Relaxed structures from a DFT study of interstitial Ta at the perfect screw dislocation in Si (Fd-3m)

They can include metastable forms and reference structures, such as a clean host or a free molecule. Learned potentials proposed many of the starting structures, and made any amorphous part.

The defect in the dipole's cell (Si576Ta, net moment 1 μB), relaxed in r2SCAN:
577
Lattice="20.3435 -18.8596 1.9249 19.8426 18.8596 -1.9245 0 0 15.3992" pbc="T T T"
Si 28.888 9.829 -0.931
Si 13.277 6.617 -0.654
Si 13.28 8.977 -0.739
Si 26.652 9.09 -0.715
Si 15.501 9.776 -0.585
Si 15.499 12.137 -0.571
Si 24.413 13.011 -0.572
Si 17.768 5.865 -0.474
Si 24.433 5.932 -0.514
Si 19.985 6.678 -0.452
Si 19.977 9.035 -0.502
Si 22.197 9.843 -0.534
Si 22.191 12.202 -0.488
Si 17.72 12.932 -0.466
Si 17.796 3.513 -0.324
Si 17.698 15.288 -0.339
Si 19.91 16.104 -0.3
Si 13.574 -0.453 0.049
Si 26.656 -0.375 0.043
Si 15.742 0.359 -0.029
Si 22.262 0.414 -0.034
Si 39.069 0.39 0.011
Si 19.843 18.454 -0.036
Si 5.588 0.44 0.083
Si 24.647 -3.508 0.385
Si 13.509 -2.811 0.362
Si 28.748 0.584 0.359
Si 5.479 2.783 0.36
Si 34.536 3.493 0.425
Si 26.868 -2.703 0.521
Si 11.322 -3.697 0.649
Si 32.317 2.686 0.58
Si 7.713 3.505 0.605
Si 11.309 -6.015 0.729
Si 7.707 5.879 0.696
Si 29.15 -6.678 0.811
Si 30.004 6.719 0.908
Si 9.925 9.007 0.948
Si 9.924 6.645 1.036
Si 30.017 9.068 0.959
Si 9.055 -6.674 1.057
Si 31.379 -5.934 1.12
Si 31.388 -3.574 1.175
Si 27.757 6.026 1.199
Si 12.165 9.741 1.155
Si 12.202 2.677 1.343
Si 27.745 3.706 1.28
Si 14.409 5.84 1.319
Si 25.542 9.862 1.254
Si 25.543 12.224 1.309
Si 6.762 -2.663 1.383
Si 16.635 6.634 1.419
Si 23.322 6.711 1.42
Si 16.631 8.987 1.353
Si 23.317 9.068 1.379
Si 18.848 9.8 1.418
Si 14.387 12.892 1.353
Si 4.544 -3.486 1.5
Si 33.601 -2.8 1.477
Si 14.425 3.483 1.479
Si 21.104 5.902 1.486
Si 18.841 12.157 1.454
Si 21.058 12.965 1.458
Si 10.284 -0.547 1.605
Si 18.918 2.732 1.64
Si 25.566 2.799 1.553
Si 21.128 3.546 1.626
Si 21.029 15.319 1.596
Si 33.557 -0.456 1.85
Si 23.339 -0.381 1.934
Si 2.19 0.414 1.915
Si 12.406 0.354 1.882
Si 18.989 0.384 1.919
Si 25.503 0.439 1.881
Si 35.754 0.364 1.932
Si 16.784 -0.431 1.961
Si 6.667 -0.34 2.032
Si 19.161 -16.118 2.195
Si 21.37 -15.305 2.21
Si 21.285 -3.54 2.205
Si 16.84 -2.784 2.187
Si 23.495 -2.725 2.248
Si 21.349 -12.95 2.339
Si 19.094 -6.698 2.339
Si 21.313 -5.894 2.344
Si 14.626 -3.584 2.294
Si 35.667 2.707 2.293
Si 4.355 3.571 2.289
Si 16.889 -12.21 2.389
Si 23.567 -12.15 2.408
Si 16.881 -9.853 2.434
Si 23.567 -9.793 2.436
Si 19.103 -9.054 2.385
Si 14.637 -5.937 2.428
Si 14.665 -13.006 2.492
Si 25.792 -6.634 2.498
Si 28.041 -3.504 2.547
Si 10.155 -2.769 2.517
Si 12.416 -9.074 2.646
Si 25.787 -8.989 2.566
Si 12.42 -6.729 2.644
Si 31.161 3.497 2.619
Si 28.028 -5.871 2.673
Si 8.807 2.864 2.653
Si 31.155 5.864 2.737
Si 28.785 0.588 2.822
Si 8.704 0.559 2.932
Si 28.89 9.849 2.934
Si 7.935 -5.86 3.049
Si 11.056 5.841 3.03
Si 32.519 -6.773 3.051
Si 30.274 -2.814 3.089
Si 28.911 2.889 3.115
Si 13.285 8.969 3.126
Si 7.946 -3.492 3.161
Si 11.057 3.477 3.176
Si 13.286 6.614 3.208
Si 26.657 6.736 3.179
Si 26.659 9.09 3.159
Si 24.44 5.935 3.343
Si 19.97 9.03 3.347
Si 15.515 9.744 3.263
Si 22.191 9.838 3.316
Si 15.519 12.09 3.274
Si 24.407 13.001 3.272
Si 34.726 -3.612 3.389
Si 17.756 5.866 3.377
Si 19.976 6.674 3.397
Si 22.186 12.195 3.36
Si 17.724 12.926 3.388
Si 36.932 -2.796 3.534
Si 3.394 -2.72 3.483
Si 15.564 2.698 3.468
Si 17.781 3.51 3.523
Si 24.46 3.58 3.478
Si 17.705 15.283 3.519
Si 22.252 2.766 3.573
Si 19.91 16.101 3.556
Si 3.23 -0.381 3.831
Si 36.884 -0.446 3.812
Si 26.775 -0.33 3.754
Si 15.607 0.357 3.832
Si 13.382 -0.457 3.933
Si 20.12 -0.402 3.87
Si 5.397 0.434 3.906
Si 22.315 0.417 3.856
Si 32.524 0.354 3.855
Si 39.083 0.38 3.856
Si 19.815 18.449 3.853
Si 30.419 -0.607 3.956
Si 22.487 -16.096 4.111
Si 17.96 -3.568 4.127
Si 20.173 -2.754 4.104
Si 18.037 -15.341 4.157
Si 24.647 -3.489 4.228
Si 13.495 -2.801 4.212
Si 5.464 2.791 4.215
Si 18.011 -12.985 4.292
Si 24.684 -12.936 4.336
Si 20.23 -12.179 4.275
Si 20.224 -9.822 4.312
Si 22.447 -9.018 4.347
Si 15.761 -6.722 4.34
Si 22.443 -6.659 4.293
Si 17.981 -5.922 4.259
Si 26.868 -2.67 4.335
Si 34.523 3.484 4.28
Si 15.762 -9.079 4.377
Si 24.666 -5.852 4.38
Si 32.309 2.672 4.442
Si 13.543 -12.232 4.463
Si 26.907 -12.157 4.5
Si 13.543 -9.879 4.521
Si 26.908 -9.803 4.507
Si 11.261 -3.519 4.465
Si 7.651 3.68 4.493
Si 11.268 -5.892 4.568
Si 7.664 5.997 4.562
Si 29.138 -9.055 4.743
Si 29.143 -6.698 4.66
Si 30.026 6.654 4.731
Si 9.925 9.012 4.799
Si 30.024 9.02 4.791
Si 9.05 -6.651 4.922
Si 9.918 6.657 4.881
Si 31.402 -6.05 4.952
Si 31.414 -3.735 4.98
Si 12.163 9.739 5.022
Si 27.818 3.542 5.142
Si 27.803 5.907 5.052
Si 25.53 9.876 5.104
Si 6.771 -2.693 5.204
Si 12.212 2.647 5.223
Si 14.409 5.827 5.181
Si 16.629 8.989 5.218
Si 23.312 9.067 5.229
Si 25.53 12.23 5.163
Si 14.404 12.833 5.186
Si 4.549 -3.502 5.341
Si 33.6 -2.87 5.321
Si 14.433 3.466 5.34
Si 21.098 5.904 5.333
Si 16.633 6.632 5.28
Si 23.315 6.71 5.268
Si 18.85 9.797 5.272
Si 18.846 12.154 5.307
Si 21.064 12.968 5.309
Si 25.596 2.79 5.401
Si 21.04 15.324 5.446
Si 8.686 0.531 5.454
Si 18.911 2.734 5.483
Si 21.122 3.549 5.47
Si 33.66 -0.521 5.685
Si 6.567 -0.371 5.737
Si 18.978 0.383 5.737
Si 25.745 0.453 5.729
Si 16.786 -0.435 5.759
Si 23.507 -0.366 5.786
Si 35.808 0.344 5.796
Si 2.181 0.409 5.821
Si 12.3 0.324 5.878
Si 19.155 -16.13 6.048
Si 16.832 -2.785 6.027
Si 21.368 -15.319 6.061
Si 14.62 -3.593 6.138
Si 21.305 -3.527 6.059
Si 23.524 -2.712 6.105
Si 35.649 2.684 6.147
Si 4.346 3.567 6.146
Si 21.349 -12.962 6.189
Si 16.884 -12.213 6.242
Si 19.104 -9.05 6.238
Si 19.101 -6.693 6.193
Si 21.323 -5.885 6.197
Si 23.568 -12.16 6.259
Si 16.882 -9.854 6.287
Si 23.564 -9.804 6.286
Si 25.786 -6.662 6.341
Si 14.636 -5.947 6.268
Si 14.662 -13.015 6.35
Si 25.79 -9.024 6.41
Si 12.411 -6.727 6.444
Si 28.003 -3.513 6.364
Si 30.328 -0.613 6.405
Si 8.818 2.753 6.36
Si 12.41 -9.084 6.464
Si 28.008 -5.88 6.514
Si 10.164 -2.879 6.511
Si 31.15 3.474 6.496
Si 31.149 5.847 6.598
Si 30.259 -2.906 6.803
Si 10.265 -0.574 6.785
Si 28.89 9.823 6.763
Si 32.516 -6.779 6.925
Si 7.915 -5.851 6.909
Si 11.04 5.843 6.874
Si 7.915 -3.489 7.041
Si 28.948 2.754 7.049
Si 11.028 3.476 7
Si 26.657 6.723 6.984
Si 13.282 8.963 6.984
Si 26.658 9.074 6.984
Si 13.277 6.608 7.06
Si 15.506 9.758 7.129
Si 15.508 12.113 7.148
Si 24.411 13.011 7.132
Si 34.758 -3.697 7.197
Si 17.765 5.871 7.232
Si 24.44 5.926 7.182
Si 19.975 9.035 7.201
Si 22.195 9.843 7.169
Si 22.19 12.201 7.215
Si 17.724 12.922 7.239
Si 3.413 -2.72 7.327
Si 15.583 2.702 7.328
Si 24.458 3.571 7.314
Si 19.983 6.679 7.25
Si 36.927 -2.807 7.386
Si 22.246 2.764 7.41
Si 17.794 3.517 7.378
Si 17.704 15.276 7.368
Si 19.912 16.1 7.403
Si 32.303 0.262 7.5
Si 22.308 0.411 7.649
Si 13.572 -0.453 7.749
Si 36.816 -0.461 7.722
Si 3.366 -0.378 7.688
Si 20.096 -0.405 7.691
Si 15.738 0.361 7.67
Si 39.017 0.37 7.732
Si 19.838 18.451 7.662
Si 26.814 -0.323 7.772
Si 5.591 0.441 7.786
Si 20.167 -2.756 7.947
Si 29.003 0.539 7.909
Si 22.476 -16.097 7.975
Si 18.02 -15.351 8.01
Si 17.953 -3.565 7.972
Si 18.004 -12.994 8.142
Si 20.225 -12.185 8.122
Si 22.45 -6.66 8.143
Si 17.972 -5.921 8.107
Si 24.672 -3.491 8.078
Si 13.507 -2.811 8.062
Si 5.481 2.785 8.061
Si 34.477 3.43 8.138
Si 24.682 -12.938 8.196
Si 20.225 -9.827 8.161
Si 15.755 -9.081 8.227
Si 22.447 -9.019 8.196
Si 15.752 -6.724 8.19
Si 24.675 -5.853 8.227
Si 26.898 -2.67 8.21
Si 13.528 -12.226 8.315
Si 11.32 -3.698 8.349
Si 32.248 2.584 8.323
Si 7.714 3.507 8.306
Si 26.898 -12.14 8.399
Si 13.528 -9.862 8.367
Si 26.902 -9.792 8.384
Si 11.307 -6.016 8.428
Si 7.708 5.882 8.397
Si 29.132 -6.694 8.504
Si 29.135 -9.052 8.594
Si 30.013 6.678 8.575
Si 9.923 9.015 8.649
Si 30.019 9.036 8.639
Si 9.924 6.651 8.738
Si 9.055 -6.679 8.755
Si 31.363 -5.982 8.792
Si 31.366 -3.637 8.809
Si 27.766 3.642 8.941
Si 27.772 5.976 8.889
Si 12.157 9.765 8.864
Si 12.204 2.677 9.044
Si 14.41 5.84 9.031
Si 25.546 9.854 8.95
Si 25.545 12.218 9.007
Si 33.612 -2.959 9.076
Si 6.762 -2.661 9.084
Si 16.634 6.639 9.13
Si 23.326 6.707 9.115
Si 16.629 8.994 9.072
Si 23.32 9.064 9.077
Si 18.849 9.8 9.124
Si 14.378 12.904 9.055
Si 4.544 -3.486 9.203
Si 25.572 2.79 9.248
Si 14.426 3.483 9.185
Si 21.107 5.9 9.183
Si 18.841 12.155 9.161
Si 21.058 12.965 9.161
Si 10.285 -0.547 9.306
Si 18.92 2.731 9.336
Si 21.131 3.544 9.319
Si 21.03 15.319 9.299
Si 33.376 -0.688 9.484
Si 23.374 -0.384 9.625
Si 2.186 0.415 9.612
Si 12.406 0.354 9.583
Si 18.994 0.381 9.604
Si 25.551 0.435 9.571
Si 16.786 -0.434 9.653
Si 6.673 -0.337 9.731
Si 35.573 0.307 9.652
Ta 30.854 -0.08 9.827
Si 19.132 -16.135 9.906
Si 21.349 -15.314 9.915
Si 21.293 -3.544 9.903
Si 16.838 -2.786 9.884
Si 23.508 -2.731 9.943
Si 21.341 -12.956 10.04
Si 19.092 -6.707 10.038
Si 21.312 -5.899 10.043
Si 14.624 -3.588 9.992
Si 35.593 2.673 10.019
Si 4.356 3.576 9.986
Si 16.863 -12.239 10.091
Si 23.562 -12.149 10.108
Si 16.869 -9.874 10.134
Si 23.571 -9.788 10.136
Si 19.093 -9.066 10.085
Si 14.634 -5.942 10.125
Si 14.634 -13.05 10.194
Si 25.811 -6.613 10.195
Si 28.108 -3.443 10.205
Si 10.155 -2.77 10.216
Si 12.413 -9.086 10.337
Si 25.793 -8.974 10.263
Si 12.418 -6.738 10.339
Si 28.048 -5.825 10.368
Si 8.811 2.867 10.352
Si 31.113 3.492 10.36
Si 31.129 5.863 10.438
Si 30.314 -2.542 10.616
Si 8.708 0.562 10.633
Si 28.892 9.836 10.618
Si 7.935 -5.862 10.745
Si 11.058 5.848 10.73
Si 32.501 -6.741 10.757
Si 28.857 2.86 10.844
Si 13.279 8.992 10.832
Si 7.946 -3.493 10.86
Si 28.657 0.537 10.933
Si 11.06 3.482 10.876
Si 13.284 6.631 10.912
Si 26.665 6.714 10.867
Si 26.664 9.073 10.851
Si 24.442 5.931 11.039
Si 19.973 9.029 11.048
Si 15.504 9.777 10.976
Si 22.194 9.837 11.015
Si 15.498 12.135 10.995
Si 24.409 13.001 10.969
Si 34.713 -3.598 11.079
Si 17.76 5.863 11.078
Si 19.979 6.672 11.095
Si 22.188 12.194 11.061
Si 17.718 12.935 11.09
Si 36.923 -2.796 11.227
Si 3.394 -2.718 11.183
Si 15.567 2.694 11.167
Si 17.784 3.507 11.222
Si 24.458 3.576 11.169
Si 17.695 15.292 11.219
Si 22.249 2.764 11.267
Si 19.905 16.105 11.255
Si 3.238 -0.378 11.523
Si 26.644 -0.401 11.548
Si 36.845 -0.444 11.49
Si 15.61 0.353 11.527
Si 22.303 0.413 11.531
Si 39.057 0.379 11.536
Si 19.824 18.455 11.527
Si 13.383 -0.46 11.63
Si 20.111 -0.407 11.554
Si 5.403 0.438 11.601
Si 32.435 0.653 11.683
Si 22.488 -16.095 11.808
Si 17.959 -3.572 11.823
Si 20.173 -2.758 11.798
Si 17.986 -15.373 11.865
Si 24.653 -3.509 11.925
Si 13.494 -2.803 11.91
Si 5.47 2.797 11.91
Si 17.988 -13.007 11.992
Si 24.688 -12.929 12.033
Si 20.213 -12.194 11.973
Si 20.216 -9.834 12.01
Si 22.44 -9.028 12.046
Si 15.758 -6.726 12.036
Si 22.439 -6.669 11.991
Si 17.977 -5.926 11.956
Si 26.89 -2.724 12.033
Si 34.52 3.559 12.009
Si 15.755 -9.083 12.074
Si 24.663 -5.866 12.079
Si 13.525 -12.24 12.162
Si 26.911 -12.143 12.198
Si 13.534 -9.886 12.216
Si 26.917 -9.785 12.204
Si 11.261 -3.522 12.163
Si 7.656 3.688 12.19
Si 11.267 -5.896 12.263
Si 30.353 -0.279 12.322
Si 32.274 2.898 12.271
Si 7.67 6.008 12.259
Si 29.146 -9.023 12.439
Si 29.154 -6.658 12.351
Si 30.01 6.674 12.434
Si 9.931 9.035 12.493
Si 30.015 9.033 12.489
Si 9.051 -6.661 12.612
Si 31.383 -5.908 12.624
Si 31.377 -3.545 12.596
Si 9.923 6.675 12.578
Si 12.155 9.805 12.71
Si 27.79 5.914 12.766
Si 25.533 9.873 12.795
Si 6.772 -2.693 12.903
Si 12.214 2.646 12.921
Si 27.784 3.547 12.874
Si 14.41 5.827 12.875
Si 16.628 8.995 12.914
Si 23.315 9.066 12.927
Si 25.533 12.228 12.858
Si 14.375 12.942 12.898
Si 4.551 -3.502 13.039
Si 33.581 -2.751 12.981
Si 14.435 3.465 13.038
Si 21.1 5.903 13.031
Si 16.633 6.635 12.977
Si 23.317 6.71 12.965
Si 18.85 9.801 12.97
Si 18.844 12.159 13.005
Si 21.064 12.97 13.007
Si 25.566 2.788 13.108
Si 21.038 15.327 13.143
Si 8.688 0.533 13.153
Si 18.912 2.729 13.181
Si 21.122 3.548 13.167
Si 6.568 -0.37 13.435
Si 33.648 -0.393 13.367
Si 18.976 0.379 13.428
Si 25.612 0.445 13.448
Si 16.785 -0.438 13.454
Si 23.415 -0.378 13.494
Si 2.188 0.413 13.505
Si 35.825 0.383 13.479
Si 12.303 0.323 13.576
Si 19.152 -16.131 13.739
Si 16.832 -2.787 13.724
Si 21.366 -15.318 13.753
Si 14.62 -3.593 13.836
Si 21.301 -3.534 13.755
Si 23.519 -2.723 13.799
Si 35.677 2.723 13.838
Si 4.353 3.572 13.841
Si 21.349 -12.961 13.885
Si 16.894 -12.186 13.941
Si 19.108 -9.042 13.936
Si 19.1 -6.689 13.891
Si 21.32 -5.888 13.894
Si 23.57 -12.157 13.956
Si 16.887 -9.835 13.985
Si 23.567 -9.8 13.984
Si 25.793 -6.654 14.044
Si 14.635 -5.947 13.965
Si 14.674 -12.961 14.054
Si 25.796 -9.016 14.109
Si 12.41 -6.726 14.141
Si 28.017 -3.503 14.087
Si 8.819 2.756 14.057
Si 12.406 -9.082 14.161
Si 28.022 -5.87 14.221
Si 10.165 -2.88 14.209
Si 31.096 3.593 14.266
Si 31.124 5.936 14.33
Si 30.278 -2.887 14.549
Si 10.267 -0.574 14.482
Si 32.495 -6.689 14.607
Si 7.918 -5.857 14.603
Si 11.041 5.848 14.568
Si 7.916 -3.492 14.738
Si 30.439 -0.559 14.659
Si 11.029 3.479 14.696
Si 26.643 6.745 14.688
Si 28.898 2.793 14.809
Si 34.701 -3.554 14.921
Si 3.412 -2.72 15.024
Si 15.584 2.699 15.025
Si 24.444 3.577 15.023
Si 36.92 -2.776 15.082
Si 22.235 2.765 15.114
Si 32.498 0.369 15.342
Si 3.362 -0.377 15.382
Si 20.067 -0.406 15.397
Si 36.885 -0.428 15.38
Si 20.164 -2.756 15.645
Si 22.483 -16.093 15.666
Si 18.044 -15.33 15.702
Si 17.951 -3.564 15.671
Si 18.016 -12.976 15.837
Si 20.234 -12.177 15.819
Si 22.442 -6.664 15.842
Si 17.972 -5.918 15.806
Si 24.687 -12.933 15.892
Si 20.227 -9.821 15.858
Si 15.758 -9.07 15.927
Si 22.448 -9.02 15.894
Si 15.751 -6.716 15.89
Si 24.665 -5.866 15.928
Si 13.529 -12.199 16.022
Si 26.904 -12.133 16.096
Si 13.528 -9.841 16.07
Si 26.909 -9.783 16.083
Si 29.146 -9.041 16.295
